| Formula | Space group | Functional | Remark | Formation enthalpy [eV atom⁻¹] | experimental value |
|---|---|---|---|---|---|
| Tl2HSI | No. 99 | r²SCAN+SOC | - | -0.45 | - |
| ordered Mg1.75Zn0.25Sn | No. 215 | SevenNet-0 (machine-learned potential) | - | -0.14 | - |
| Mg3CaSb2N6 | No. 1 | PET-OMat-S (machine-learned potential) | - | -0.44 | - |
| Ga2Y4O | No. 139 | PBEsol | - | -1.24 | - |
| BaMg2Ge2 | I4/mmm | r²SCAN+SOC | - | -0.56 | - |
| Cd5ZnMgTe7 | No. 8 | PET-OMat-S (machine-learned potential) | - | -0.52 | - |
| SnGaMn | No. 107 | RPA@PBEsol | not the ground state; doubtful: it includes the strain energy of another functional's geometry | 0.10 | - |
| Ni3Sb | No. 194 | RPA@r²SCAN | - | -0.13 | Ni3Sb (δ, Pmmn): formation enthalpy = -75.3 kJ/mol |
| Ge3Si3C2 | Cm | PET-OMat-S (machine-learned potential) | - | 0.26 | - |
| B2NP | No. 160 | HSE06 | - | -0.35 | - |
| Al2In3Ta3 | No. 189 | HSE06 | - | 0.08 | - |
| tetragonal WBaO4 | - | WC | - | -2.66 | formation enthalpy = -407.7 kcal/mol (298 K) |
| IrPtAl4 | C2/m | LDA | doubtful: it includes the strain energy of another functional's geometry | -0.73 | - |
| Zn3BeS4 | No. 121 | PBEsol | - | -0.89 | - |
| GaAlMg3S6 | No. 160 | r2SCAN | - | -1.26 | - |
| Ga2Se2Te | No. 71 | vdW-DF3-opt2 | - | -0.25 | - |
| InRh2Li | No. 225 | GAM | - | -0.22 | - |
| InAl2NP2 | I-4m2 | LDA | doubtful: it includes the strain energy of another functional's geometry | -0.55 | - |
| Ru2O3 | C2/c | SevenNet-l3i5 (machine-learned potential) | - | -0.76 | - |
| ordered In0.5Ga0.5S | No. 156 | rVV10 | - | -0.65 | - |
| La2LiC3O9F | No. 187 | LDA | - | -2.68 | - |
| ordered Mg0.5Zn0.5S0.5Se0.25Te0.25 | No. 6 | PET-OMat-S (machine-learned potential) | - | -0.95 | - |
| Ag2MgSiS3Se | Cm | PBEsol | - | -0.61 | - |
| La2SbTe | R-3m | LDA | - | -1.47 | - |
| Fe3Se | No. 63 | SevenNet-0 (machine-learned potential) | doubtful: it relaxed to a cell whose proportions differ from the given one's by over 8% | 0.04 | - |
| CuInYMg | No. 216 | HSE06 | doubtful: it includes the strain energy of another functional's geometry | -0.34 | - |
| GaIr2Mo | No. 123 | WC | doubtful: it includes the strain energy of another functional's geometry | -0.39 | - |
| AlZnAsSe | No. 160 | MS2 | doubtful: it includes the strain energy of another functional's geometry | -0.63 | - |
| ZnBeSi2SbP3 | No. 1 | HSE06 | - | -0.26 | - |
| Y3Ca | No. 187 | HSE06 | doubtful: it includes the strain energy of another functional's geometry | 0.05 | - |
| ordered Sn0.75Ge0.25S0.5Se1.5 | No. 156 | TM | doubtful: it includes the strain energy of another functional's geometry | -0.40 | - |
| Sb2Se3 | P-3m1 | r²SCAN+rVV10 | - | -0.27 | Sb2Se3 (Pnma): formation enthalpy = -128.7 kJ/mol, or -0.2668 eV/atom (298.15 K, weighted average of two determinations, calorimetry) |